Simulation summary

According to r²SCAN+U, monoclinic Mg3Nb2O8 (C2/c, no. 15) has a formation energy per atom of -3.08 eV atom⁻¹.
According to HSE, perovskite LaLuO3 has a formation energy per atom of -3.60 eV atom⁻¹.